Computed values

* Ru(EtCp)2 adsorbed on Si0.5Ge0.5(100)-(2×1), with one Cl on each dimer atom, coverage 0.82 per nm², intact: r²SCAN+rVV10 (remark: the gap nearly closes, so it's sensitive to the cell and method; one random arrangement of the alloy) shortest non-bonded adsorbate Ru to surface Cl distance 3.82 Å, largest change in Ru–C bond distance upon adsorption 0.013 Å
* RuCp2 adsorbed on Si(111), with one Cl on each top Si atom, coverage 0.87 per nm², intact: r²SCAN+rVV10 (remark: the gap nearly closes, so it's sensitive to the cell and method) shortest non-bonded adsorbate Ru to surface Cl distance 3.90 Å